Computed values

In$_{2}$Pd (P4/mmm) / SevenNet-l3i5 (machine-learned potential) (remark: without LO-TO splitting) / highest zone-center phonon 163 cm⁻¹
PtLi$_{2}$Na$_{2}$O$_{4}$ (C2/m) / LDA / theoretical smallest direct gap 1.679 eV
InB3As2SbP (Pm) / PBEsol / density of states within about 0.2 eV of the Fermi level 0.238 states/eV per atom
Ga4PN2Sb (Pm) / HISS (remark: without LO-TO splitting) / highest zone-center phonon 617 cm⁻¹